DFT results

F4MnSn (Cc) by r²SCAN → largest atomic magnetic moment 4.17 Bohr magnetons, magnetization 0.00 T, energy change from FM to the most stable non-FM ordering -19 meV per magnetic atom
MnP-type ruthenium monophosphide by r²SCAN → largest atomic magnetic moment 0.25 Bohr magnetons, magnetization 0.00 T, modulus of the electron spin polarization P(EF) 0.0 %, energy change from FM to the most stable non-FM ordering -8 meV per magnetic atom
AgBaF4 (I4/mcm) by r2SCAN+rVV10 → largest atomic magnetic moment 0.57 Bohr magnetons, magnetization 0.00 T, energy change from FM to the most stable non-FM ordering -2 meV per magnetic atom
B5CeTa4 (Cmcm) by GGA-PBE → largest atomic magnetic moment 0.32 Bohr magnetons, magnetization 0.00 T, modulus of the electron spin polarization P(EF) 0.0 %, energy change from FM to the most stable non-FM ordering -4 meV per magnetic atom
CoNiSe2 (Pmma) by r²SCAN → largest atomic magnetic moment 2.16 Bohr magnetons, magnetization 0.14 T, modulus of the electron spin polarization P(EF) 10 %
CuNi4O8 (C2/m) by r2SCAN+U (remark: the magnetic order is undecided) → largest atomic magnetic moment 1.58 Bohr magnetons, magnetization 0.09 T, modulus of the electron spin polarization P(EF) 100 %
AlAu2U (Pnma) by GGA-PBE → largest atomic magnetic moment 2.28 Bohr magnetons, magnetization 0.00 T, modulus of the electron spin polarization P(EF) 0.0 %, energy change from FM to the most stable non-FM ordering -29 meV per magnetic atom
CrO12OsSr4Tc2 (P-1) by r²SCAN → largest atomic magnetic moment 2.23 Bohr magnetons, magnetization 0.00 T, energy change from FM to the most stable non-FM ordering -308 meV per magnetic atom